Simulation summary

optB88-vdW//r²SCAN+rVV10 predicts that an inhibitor layer of butanethiol (bound by BuSH → C4H9S* + H*) on clean (001) surface of C54-TiSi2 (surface cell area 1.57 nm²) (remark: r2SCAN+rVV10 missed its lab check on layers' densities and losses; the slab has a lower form) has a reaction energy per added molecule from 3.8 to 4.5 per nm² of -1.71 eV, a reaction energy per added molecule from 4.5 to 5.1 per nm² of -1.49 eV and a reaction energy per added molecule from 5.1 to 5.7 per nm² of -0.53 eV.
rev-vdW-DF2 gives an ordered monolayer of the phosphonic acid C10H6F17O3P (R-PO(OH)2 → RPO3* + H2, R = 1H,1H,2H,2H-perfluorodecyl) on (110) face of bare molybdenum (remark: not checked against measurements; a small difference, which magnifies errors) an energy change per molecule added on taking the packing density from 2.38 to 2.86 per nm² (negative if energy is released) of -4.0 eV and an energy change per molecule added on taking the packing density from 2.86 to 3.58 per nm² (negative if energy is released) of -4.3 eV.
r²SCAN+rVV10 on rev-vdW-DF2 geometries gives an ordered monolayer of the thiol C11H24S (R-SH → RS* + ½ H2, R = undecyl) on (111) face of bare gold (remark: not checked against measurements; without the metal adatoms that real thiolates bind; without the herringbone reconstruction; a small difference, which magnifies errors) an energy change per molecule added on taking the packing density from 3.92 to 4.58 per nm² (negative if energy is released) of -1.5 eV and an energy change per molecule added on taking the packing density from 4.58 to 5.49 per nm² (negative if energy is released) of -0.7 eV.
optB88-vdW//r²SCAN+rVV10 predicts that an inhibitor layer of 1,3-dimethylimidazol-2-ylidene (bound by IMe + H* → C5H9N2*) on methyl-functionalized amorphous SiO2 (model of SiOCH) with 2.8 Si-CH3/nm² and 1.4 OH/nm² (surface cell area 1.45 nm²) (remark: r2SCAN+rVV10 missed its lab check on layers' densities and losses; one more molecule would fit; one patch of a glass that a learned potential made; the slab may have a lower form; this layer may not form) has a reaction energy per added molecule from 0 to 0.7 per nm² of -1.96 eV and a reaction energy per added molecule from 0.7 to 1.4 per nm² of -0.99 eV.
optB88-vdW on rev-vdW-DF2 geometries gives an ordered monolayer of the thiol C10H5F17S (R-SH → RS* + ½ H2, R = 1H,1H,2H,2H-perfluorodecyl) on (0001) face of bare ruthenium (remark: not checked against measurements; a small difference, which magnifies errors) an energy change per molecule added on taking the packing density from 2.27 to 2.65 per nm² (negative if energy is released) of -3.7 eV and an energy change per molecule added on taking the packing density from 2.65 to 3.17 per nm² (negative if energy is released) of -3.1 eV.
r²SCAN+rVV10 on rev-vdW-DF2 geometries predicts that an ordered monolayer of the phosphonic acid C8H19O3P (R-PO(OH)2 → RPO3H* + H*, R = octyl, H* on a surface anion) on bare (0001)-oriented α-Al2O3 substrate (remark: not checked against measurements; a small difference, which magnifies errors; at one density or more, protons moved, so the layer isn't quite the equation's product; at one density or more, includes a rearrangement of the surface) has an energy change per molecule added on taking the packing density from 2.56 to 3.41 per nm² (negative if energy is released) of -1.9 eV and an energy change per molecule added on taking the packing density from 3.41 to 5.11 per nm² (negative if energy is released) of -4.3 eV.
rev-vdW-DF2//r²SCAN+rVV10 gives an inhibitor layer of pinacolborane (bound by HBpin → BC6H12O2* + ½ H2) on bare W(110) (1.48 nm² cell) (remark: r2SCAN+rVV10 missed its lab check on layers' densities and losses; this form may be reached only by further steps) a reaction energy per added molecule from 0 to 0.7 per nm² of -1.92 eV, a reaction energy per added molecule from 0.7 to 1.3 per nm² of -1.98 eV, a reaction energy per added molecule from 1.3 to 2 per nm² of -1.78 eV and a reaction energy per added molecule from 2 to 2.7 per nm² of -0.71 eV.
optB88-vdW//r²SCAN+rVV10 gives an inhibitor layer of hexanethiol (bound by HexSH → C6H13S* + ½ H2) on bare Cu(111) (1.48 nm² cell) (remark: r2SCAN+rVV10 missed its lab check on layers' densities and losses) a reaction energy per added molecule from 0 to 0.7 per nm² of -1.51 eV, a reaction energy per added molecule from 0.7 to 1.3 per nm² of -1.63 eV, a reaction energy per added molecule from 1.3 to 2 per nm² of -1.85 eV, a reaction energy per added molecule from 2 to 2.7 per nm² of -1.56 eV, a reaction energy per added molecule from 2.7 to 3.4 per nm² of -1.71 eV and a reaction energy per added molecule from 3.4 to 4 per nm² of -1.79 eV.
optB88-vdW on rev-vdW-DF2 geometries gives an ordered monolayer of the phosphonic acid C8H19O3P (R-PO(OH)2 → RPO3* + H2, R = octyl) on bare Co(0001) (remark: not checked against measurements; a small difference, which magnifies errors) an energy change per molecule added on taking the packing density from 3.17 to 3.81 per nm² (negative if energy is released) of -0.9 eV and an energy change per molecule added on taking the packing density from 3.81 to 4.76 per nm² (negative if energy is released) of -4.7 eV.
HSE06-D3(BJ)//r²SCAN+rVV10 gives an inhibitor layer of bis(dimethylamino)dimethylsilane (bound by SiMe2(NMe2)2 + H* → SiC4H12N* + C2H7N) on hydroxylated monoclinic ZrO2(-111) with 4.5 bridging OH nm⁻² (surface cell area 1.33 nm²) (remark: r2SCAN+rVV10 missed its lab check on layers' densities and losses) a reaction energy per added molecule from 0 to 0.8 per nm² of -1.72 eV, a reaction energy per added molecule from 0.8 to 1.5 per nm² of -2.06 eV, a reaction energy per added molecule from 1.5 to 2.3 per nm² of -1.66 eV and a reaction energy per added molecule from 2.3 to 3 per nm² of 0.34 eV.
HSE06-D3(BJ)//r²SCAN+rVV10 predicts that an inhibitor layer of butanethiol (bound by BuSH + Cl* → C4H9S* + HCl) on dimerized Si(100)-(2×1) surface saturated with one Cl atom per dimer atom (surface cell area 1.18 nm²) (remark: r2SCAN+rVV10 missed its lab check on layers' densities and losses; this layer may not form) has a reaction energy per added molecule from 0 to 0.8 per nm² of 0.01 eV, a reaction energy per added molecule from 0.8 to 1.7 per nm² of 0.01 eV, a reaction energy per added molecule from 1.7 to 2.5 per nm² of -0.11 eV, a reaction energy per added molecule from 2.5 to 3.4 per nm² of 0.02 eV, a reaction energy per added molecule from 3.4 to 4.2 per nm² of 0.01 eV and a reaction energy per added molecule from 4.2 to 5.1 per nm² of 0.31 eV.
rev-vdW-DF2 predicts that an ordered monolayer of the silanetriol C18H40O3Si (O-H* + R-Si(OH)3 → O-Si(OH)2R* + H2O, R = octadecyl) on 4H-SiC(0001), with one OH on each top Si atom (remark: not checked against measurements; on the hexagonally stacked one of this polytype's two terraces; the silanes aren't cross-linked; a small difference, which magnifies errors) has an energy change per molecule added on taking the packing density from 4.07 to 4.88 per nm² (negative if energy is released) of 2.1 eV.
optB88-vdW on rev-vdW-DF2 geometries predicts that an ordered monolayer of the sulfonic acid C4H10O3S (R-SO3H → RSO3* + H*, R = butyl, H* on a surface anion) on (001) face of bare monoclinic WO3 (remark: not checked against measurements; a small difference, which magnifies errors; at one density or more, protons moved, so the layer isn't quite the equation's product) has an energy change per molecule added on taking the packing density from 1.84 to 3.69 per nm² (negative if energy is released) of -1.7 eV.
rev-vdW-DF2 predicts that an ordered monolayer of the carboxylic acid C11H5F17O2 (R-COOH → RCOO* + ½ H2, R = 1H,1H,2H,2H-perfluorodecyl) on clean (100) facet of TiN (remark: not checked against measurements; a small difference, which magnifies errors) has an energy change per molecule added on taking the packing density from 2.80 to 3.20 per nm² (negative if energy is released) of -3.1 eV and an energy change per molecule added on taking the packing density from 3.20 to 3.74 per nm² (negative if energy is released) of -2.4 eV.
optB88-vdW on rev-vdW-DF2 geometries predicts that an ordered monolayer of the amine C6H7N (R-NH2 → RNH2*, R = phenyl) on (-111) face of bare monoclinic HfO2 (remark: not checked against measurements; a small difference, which magnifies errors; at one density or more, protons moved, so the layer isn't quite the equation's product) has an energy change per molecule added on taking the packing density from 2.29 to 4.58 per nm² (negative if energy is released) of -1.0 eV.
rev-vdW-DF2//r²SCAN+rVV10 predicts that an inhibitor layer of 3-hexyne (bound by hexyne + H* → C6H11*) on wurtzite CoO(0001) with 5.7 bridging OH per nm² (a model of native cobalt oxide) (surface cell area 1.40 nm²) (remark: r2SCAN+rVV10 missed its lab check on layers' densities and losses; this layer may not form; this method nearly closes the oxide's gap) has a reaction energy per added molecule from 0 to 0.7 per nm² of -1.90 eV, a reaction energy per added molecule from 0.7 to 1.4 per nm² of -2.02 eV, a reaction energy per added molecule from 1.4 to 2.1 per nm² of -1.95 eV, a reaction energy per added molecule from 2.1 to 2.8 per nm² of -1.53 eV and a reaction energy per added molecule from 2.8 to 3.6 per nm² of -0.93 eV.